- SrCaCr2Bi4 (P4mm): PBE (remark: not the ground state) degree of spin polarisation around E_F 56.66 %, maximum spin magnetic moment on a single atom 3.426 Bohr magnetons
- HfMoN2 (P-6m2), -3% uniaxial strain along [1-100]: LDA N(E) within ~0.2 eV of E_F 0.256 states/eV per atom, ⟨v_F⟩ 2.962 10⁵ m/s
- Ge5SiN8 (R-3m), -3.6% uniaxial strain along [1-100], other dimensions held: PET-OMAD-S+D3(BJ) (machine-learned potential) strain energy E_s 21.78 meV per atom, applied uniaxial stress (σ > 0 for tension) -21.16 GPa
- Ti5Al2C3 (R-3m), -3% biaxial strain in the (0001) plane, other dimensions held: MACE-MPA-0 (machine-learned potential) strain energy E_s 32.92 meV per atom, ⟨σ_∥⟩ (tension positive) -14.38 GPa
- TiAlAs (Fdd2), +2.4% biaxial strain in the (001) plane: r²SCAN N(E) within ~0.2 eV of E_F 0.339 states/eV per atom, strain energy E_s 17.43 meV per atom, ⟨σ_∥⟩ (tension positive) 7.238 GPa
- Cu2GaAlO4 (P-3m1): SevenNet-l3i5 (machine-learned potential) (remark: without LO-TO splitting) highest Γ-point phonon frequency 760 1/cm
- ZrNbN2 (P3m1), +0.75% shear strain between [1-100] and [0001]: PBE calculated band gap 0.00 eV
- W2S3Se (P-3m1), P-3m1 order with 20% unlike pairs: PBE+D3(BJ) average volume per atom 18.0 A^3/atom